First-principles data

K2ThF6 (space group P-62m) by HSE06 hybrid DFT => volume 16.2 Å³/atom